First-principles data

When K2InBiCl6 in R3 is calculated with DFT-r2SCAN, the electron effective mass is 0.97 m_e.